When LiCuIBr (P3m1) is calculated with PET-MAD-S 1.6 (machine-learned potential), the bulk modulus B is 30 GPa. We ran TPSS on PbZrO3 (lead zirconium oxide) (Pm-3m) (on the lattice of PbTiO3) and found that its bulk modulus B is 322 GPa. In experiments on unstrained PbZrO3 (orthorhombic perovskite, Pbam), the bulk modulus is 154 GPa.